DFT (r2SCAN) run on the Si-rich antiphase boundary on (0 0 1) with displacement vector 1/3[0 0 1] in C11b WSi2 (remark: not checked against measurements) finished: APB energy, Si-rich limit (μ_Si of elemental Si) = 3.811 J/m²